r2SCAN+rVV10 run on Ba4Ni (Fdd2, #43), neutral interstitial H atom (H_i), Ni-rich limit, 30-atom supercell (remark: doubtful: it includes the strain energy of another functional's geometry) finished: E_f = -0.73 eV
PBEsol+SOC run on CeIr2Sn2 (100) surface (P4/nmm, #129), 6.6 Å thick (remark: doubtful) finished: magnetic moment = 0.09 Bohr magnetons per atom
hybrid DFT (HSE06) run on BaCaSn (Pnma, #62) finished: average volume per atom = 38.4 A^3/atom
PBEsol+DMFT run on Ni2In3 (P-3m1, #164), Na dopant on a Ni site (Na_Ni), 1 of 12 replaced finished: largest long-lived d-shell local moment in the paramagnetic state = 0.042 Bohr magnetons, largest unscreened (instantaneous) d-shell local moment = 0.954 Bohr magnetons
HSE12s run on ordered Sc3Sn0.5Ge0.5S2 (C2/m, #12) (remark: doubtful: it includes the strain energy of another functional's geometry) finished: enthalpy of mixing ΔH_mix from the P-3m1 end members Sc3GeS2 and Sc3SnS2 = 33.12 meV/atom
DFT-LDA run on CaV2Ga4 (I4/mmm, #139), neutral Ca on the Ga site (Ca_Ga), pure-element reservoirs, 28-atom supercell (remark: doubtful: it includes the strain energy of another functional's geometry) finished: E_f = 2.48 eV
optB86b-vdW run on SrGa2B2O7 (R32, #155), Ge dopant on a Ga site (Ge_Ga), doped with 25% germanium (remark: doubtful) finished: total spin magnetic moment of the cell = 0.440 Bohr magnetons, largest on-site spin moment = 0.124 Bohr magnetons
sX-LDA run on Sr2AgGa3Al4 (P-4m2, #115), Cd dopant on an Ag site (Cd_Ag), 1 of 4 replaced finished: average DOS within approximately ±0.4 eV of the Fermi level = 0.237 states/eV per atom
mBJ run on potassium tantalate (Pm-3m, #221), neutral interstitial H atom (H_i), 40-atom simulation cell finished: calculated max. energy gap near EF = 3.486 eV, calculated energy gap between occupied and unoccupied states = 0.000 eV; vs measured: KTaO3 (Pm-3m): band gap = 3.6 eV (n-type)
DFT (PBEsol) run on CuIn2AsS2 (I-4m2, #119) (remark: without LO-TO splitting) finished: maximum zone-center phonon frequency (no LO-TO splitting) = 303 cm^-1
DFT (PBEsol) run on HfZrTi2As2 (I4mm), neutral Hf vacancy, 30-atom cell finished: average DOS within approximately ±0.4 eV of the Fermi level = 0.696 states/eV per atom
DFT (r2SCAN) run on ordered MoGe0.75Si1.25 (P4mm, #99), Nb dopant on a Mo site (Nb_Mo) (site 4 of 4), 1 of 16 replaced finished: average DOS within approximately ±0.4 eV of the Fermi level = 0.176 states/eV per atom